DFT results

r2SCAN predicts that a CoLu gate on Al2O3 (remark: a learned potential made the glass) has a metal work function after separation from the dielectric of 3.04 eV and a W_sep (unrelaxed) of 2.70 J/m².
r2SCAN predicts that a Ni3Ca gate on ZrO2 (remark: a learned potential made the glass) has a metal work function after separation from the dielectric of 2.83 eV and a W_sep (unrelaxed) of 2.66 J/m².